Simulation summary

Within r²SCAN on r²SCAN+rVV10 geometries, an N atom (bonded to 2 C and Ti; one of 2 alike) of intact adsorbed Ti(NMe2)4 on pristine NiAl (110) facet (coverage 1.08 per nm²) is found to have a net Bader charge of the nitrogen atom in the ground state of -1.22 e. An N atom (in Cl4H2NSi2; bonded to 2 H and Si; donating an H bond to N) of the adsorbed product of the step N-Si(SiCl3)Cl2* + NH3 → N-Si(SiCl3)Cl(NH2)* + HCl (earlier: Si2Cl6 binds at N-H and loses Cl as HCl; SiCl3 = trichlorosilyl) on β-Si3N4(0001) with 6.0 NH2 and 6.0 NH per nm² (coverage 0.67 per nm²) was studied in r²SCAN on r²SCAN+rVV10 geometries (remark: the product may have lower forms), where its net Bader charge of the nitrogen atom in the ground state equals -1.69 e, its q$_{Bader}$(N) with the core hole (hole charge included) equals -1.44 e and its ΔN$_{Bader}$ of the adsorbate (core-hole state minus ground state, overestimates charge transfer) equals 0.15. Hf incorporated on the Ga sublattice ($\mathrm{Hf_{Ga}}$) in wurtzite gallium nitride (#186) (charge +1, atom: N with 3 Ga at 1.97 Å and 1 Hf at 2.04 Å, 2.0 Å from the defect) was studied in DFT (r2SCAN), where its net Bader charge on N in the ground state equals -1.65 e and its change in N Bader charge relative to the perfect crystal equals -0.04 e. Within r²SCAN on r²SCAN+rVV10 geometries, an N atom (bonded to H and 2 Si, and to Ta of the surface) of intact adsorbed SiMe3(NHSiMe3) on distorted cubic TaN(100) without adsorbates (coverage 0.65 per nm²) (remark: the thin slab distorts; the surface is metastable, as it has a lower form; at best metastable, as a reacted form is lower; the hole is probably overscreened in this small cell) is found to have a q$_{Bader}$(N) with the core hole (hole charge included) of -1.62 e and a ΔN$_{Bader}$ of the adsorbate (core-hole state minus ground state, overestimates charge transfer) of 0.52. Within DFT (r2SCAN), an N atom (bonded to 1 Si at 1.74 Å and 4 Ti at 2.13 to 2.51 Å; 0.7 Å outside the electrode's outer plane) in a stack of a-SiO$_2$ between two TiN(001) contacts (1.7 extra O/nm²) (remark: one small model of the interface) is found to have a ground-state net Bader charge on the nitrogen atom of -2.05 e. An N atom (in C6H15HfN2; bonded to 2 C and Hf, and to Hf of the surface; N-C 1.47 to 1.49 Å, N-Hf 2.16 Å, N-surface Hf 2.49 Å) of the adsorbed product of the step O-Hf(NEtMe)3* → O-Hf(NEtMe)(NMeCHMe)* + HNEtMe (earlier: Hf(NEtMe)4 binds at O-H and loses NEtMe as HNEtMe) on hydroxylated m-HfO$_2$($\bar{1}$11) with terminal and bridging OH coverages of 2.3 and 2.3 nm⁻² (coverage 0.76 per nm²) was studied in r²SCAN on r²SCAN+rVV10 geometries (remark: the product may have lower forms), where its net Bader charge of the nitrogen atom in the ground state equals -1.32 e, its q$_{Bader}$(N) with the core hole (hole charge included) equals -1.22 e and its ΔN$_{Bader}$ of the adsorbate (core-hole state minus ground state, overestimates charge transfer) equals 0.23. An N atom (in C2H6N; bonded to 2 C, and to 2 Ru of the surface) of reacted Sn(NMe2)4 (split into C6H18N3Sn (on Ru) and C2H6N (on Ru)) on clean Ru(0001) surface (coverage 0.99 per nm²) was studied in r²SCAN on r²SCAN+rVV10 geometries (remark: other products may be lower), where its net Bader charge of the nitrogen atom in the ground state equals -1.09 e, its q$_{Bader}$(N) with the core hole (hole charge included) equals -1.13 e and its ΔN$_{Bader}$ of the adsorbate (core-hole state minus ground state, overestimates charge transfer) equals 0.72. Within DFT (r2SCAN), B on Al's site next to O on N's site in wurtzite AlN (P63mc) (charge -1) is found to have an average Bader charge of 2 N atoms 2.0 Å from the defect center of -2.33 e, an atoms-in-molecules (AIM) charge of one nitrogen atom 2.1 Å from the defect's center of -2.33 e, an average Bader charge of 3 Al atoms 2.6 Å from the defect center of 2.42 e, an average Bader charge of 4 Al atoms 3.5 Å from the defect center of 2.39 e, an average Bader charge of 2 N atoms 3.9 Å from the defect center of -2.40 e and an average Bader charge of 2 N atoms 4.2 Å from the defect center of -2.40 e. An N atom (bonded to 2 C and Hf, and to Ti of the surface; N-C 1.46 to 1.47 Å, N-Hf 2.20 Å, N-surface Ti 2.29 Å; one of 2 alike) of intact adsorbed Hf(NMe2)4 on pristine TiN (100) facet (coverage 0.86 per nm²) was studied in r²SCAN on r²SCAN+rVV10 geometries (remark: the hole is probably overscreened in this small cell), where its q$_{Bader}$(N) with the core hole (hole charge included) equals -1.22 e and its ΔN$_{Bader}$ of the adsorbate (core-hole state minus ground state, overestimates charge transfer) equals 0.56. An N atom (in C8H25N4Sn; bonded to H, 2 C and Sn) of reacted Sn(NMe2)4 (turned into C8H25N4Sn (with H from the slab, on O)) on a-SiO$_2$ functionalized with OH at 4.1 groups/nm² (coverage 0.69 per nm²) was studied in r²SCAN on r²SCAN+rVV10 geometries (remark: one small patch, and a learned potential made the glass; the surface is metastable, as it has a lower form; other products may be lower), where its net Bader charge of the nitrogen atom in the ground state equals -1.18 e, its q$_{Bader}$(N) with the core hole (hole charge included) equals -1.21 e and its ΔN$_{Bader}$ of the adsorbate (core-hole state minus ground state, overestimates charge transfer) equals 0.08. An N atom (bonded to 2 C and Sn; one of 2 alike) of intact adsorbed Sn(NMe2)4 on pristine RuAl (110) facet (coverage 1.00 per nm²) was studied in r²SCAN on r²SCAN+rVV10 geometries (remark: partly dissociated, with a bond stretched by over 18%; at best metastable, as a reacted form is lower), where its net Bader charge of the nitrogen atom in the ground state equals -1.29 e, its q$_{Bader}$(N) with the core hole (hole charge included) equals -1.19 e and its ΔN$_{Bader}$ of the adsorbate (core-hole state minus ground state, overestimates charge transfer) equals 0.71. An N atom (in C6H18HfN3; bonded to 2 C and Hf; one of 3 alike) of the adsorbed product of the step Si-H* + Hf(NMe2)4 → Si-Hf(NMe2)3* + HNMe2 on Si0.5Ge0.5(100)-(2×1), with one H on each dimer atom (coverage 0.82 per nm²) was studied in r²SCAN on r²SCAN+rVV10 geometries (remark: one random arrangement of the alloy; the product may have lower forms), where its net Bader charge of the nitrogen atom in the ground state equals -1.31 e, its q$_{Bader}$(N) with the core hole (hole charge included) equals -1.20 e, its ΔN$_{Bader}$ of the adsorbate (core-hole state minus ground state, overestimates charge transfer) equals 0.20 and its initial-state N 1s CLS range over like atoms (max − min) equals 0.08 eV. An N atom (in C4H12N2Sn; bonded to 2 C and Sn) of reacted Sn(NMe2)4 (split into C4H12N2Sn (on W) and 2 × C2H6N (on W)) on clean W(110) surface (coverage 0.88 per nm²) was studied in r²SCAN on r²SCAN+rVV10 geometries (remark: other products may be lower), where its net Bader charge of the nitrogen atom in the ground state equals -1.25 e. Within r²SCAN on r²SCAN+rVV10 geometries, an N atom (bonded to 2 C and Ta, and to Si of the surface; N-C 1.48 Å, N-Ta 2.47 Å, N-surface Si 1.89 Å) of intact adsorbed Ta(NMe2)5 on p(2×2) asymmetric-dimer reconstruction of clean Si(100) (coverage 0.85 per nm²) (remark: partly dissociated, with a bond stretched by over 18%; at best metastable, as a reacted form is lower) is found to have a net Bader charge of the nitrogen atom in the ground state of -1.46 e, a q$_{Bader}$(N) with the core hole (hole charge included) of -1.32 e and a ΔN$_{Bader}$ of the adsorbate (core-hole state minus ground state, overestimates charge transfer) of 0.22. an added nitrogen atom in amorphous TiSi (in one cell, at the highest saddle of the easiest endless path, with nearby atoms Ti 1.93, Si 1.95, Si 2.01, Ti 2.02, Ti 2.04 Å away) was studied in DFT (r2SCAN) (remark: a learned potential made the glass), where its net Bader charge of the nitrogen atom equals -1.91 e, its estimated partial volume per N atom equals 8.9 Å³ and its Δr$_{max}$ over all host atoms (found for Ti) equals 0.47 Å. Within r²SCAN on r²SCAN+rVV10 geometries, an N atom (in C6H18N3Si; bonded to 2 C and Si, and to Zn of the surface) of reacted SiH(NMe2)3 (split into C6H18N3Si (on O and Zn) and H (on Ga)) on InGaZnO$_4$ (amorphous, bare surface) (coverage 0.86 per nm²) (remark: one small patch, and a learned potential made the glass; other products may be lower) is found to have a net Bader charge of the nitrogen atom in the ground state of -1.42 e, a q$_{Bader}$(N) with the core hole (hole charge included) of -1.28 e and a ΔN$_{Bader}$ of the adsorbate (core-hole state minus ground state, overestimates charge transfer) of 0.20. Within r²SCAN on r²SCAN+rVV10 geometries, an N atom (bonded to 2 C and Ge; one of 4 alike) of gaseous tetrakis(dimethylamino)germane (Ge(NMe2)4) (isolated molecule) is found to have a net Bader charge of the nitrogen atom in the ground state of -1.30 e and a q$_{Bader}$(N) with the core hole (hole charge included) of -1.19 e. Within r²SCAN on r²SCAN+rVV10 geometries, an N atom (bonded to 2 C and Si, and to Ir of the surface; one of 2 alike) of intact adsorbed SiMe2(NMe2)2 on bare Ir(111) (coverage 0.98 per nm²) is found to have a net Bader charge of the nitrogen atom in the ground state of -1.40 e, a q$_{Bader}$(N) with the core hole (hole charge included) of -1.28 e and a ΔN$_{Bader}$ of the adsorbate (core-hole state minus ground state, overestimates charge transfer) of 0.50. N trapped at a vacancy of Ti in TiAl3 (I4/mmm) (N next to 4 Al and 1 Ti) was studied in DFT (r2SCAN), where its N Bader charge equals -2.41 e and its volume of the N atom's Bader basin equals 16.5 Å³. N interstitial at the (111) intrinsic stacking fault in rhodium (Rh) (#225) was studied in DFT (r2SCAN), where its nitrogen Bader net charge at the most energetically favourable site within the fault equals -0.93 e, its d$_{min}$(N–X) at the minimum-energy site in the fault, X = any neighbouring atom equals 2.007 Å, its net atomic charge of N from Bader analysis, far from the fault equals -0.91 e, its distance between N and its closest neighboring atom, far from the fault equals 2.001 Å and its relaxation volume at a bulk-like site far from the fault plane equals 8.6 Å³. The N-vacancy pair ($\mathrm{N_{O}}$–$\mathrm{Va_{O}}$) in cubic indium oxide (charge +1, atom: N with 4 In at 2.10 to 2.23 Å, part of the defect) was studied in DFT (r2SCAN), where its net Bader charge on N in the ground state equals -1.46 e. The N-vacancy pair ($\mathrm{N_{O}}$–$\mathrm{Va_{O}}$) in cubic scandium oxide (#206) (charge -1, atom: N with 4 Sc at 2.05 to 2.10 Å, part of the defect) was studied in DFT (r2SCAN) (remark: leaves out electrons in basins with no nucleus), where its net Bader charge on N in the ground state equals -1.75 e. An N atom (in C6H18HfN3; bonded to 2 C and Hf; one of 2 alike) of the adsorbed product of the step Hf(NMe2)4 → Hf(NMe2)3* + NMe2* on pristine GaAs (110) facet (coverage 0.74 per nm²) was studied in r²SCAN on r²SCAN+rVV10 geometries (remark: the product may have lower forms), where its net Bader charge of the nitrogen atom in the ground state equals -1.27 e, its q$_{Bader}$(N) with the core hole (hole charge included) equals -1.20 e and its ΔN$_{Bader}$ of the adsorbate (core-hole state minus ground state, overestimates charge transfer) equals 0.26. Within r²SCAN on r²SCAN+rVV10 geometries, an N atom (in C11H24HfN3; bonded to H, 2 C and Hf; donating an H bond to O) of reacted HfCp(NMe2)3 (turned into C11H24HfN3 (with H from the slab, on O)) on hydroxylated m-ZrO$_2$($\bar{1}$11) at a bridging OH coverage of 4.5 nm⁻² (coverage 0.75 per nm²) (remark: other products may be lower) is found to have a net Bader charge of the nitrogen atom in the ground state of -1.24 e, a q$_{Bader}$(N) with the core hole (hole charge included) of -1.22 e and a ΔN$_{Bader}$ of the adsorbate (core-hole state minus ground state, overestimates charge transfer) of 0.12.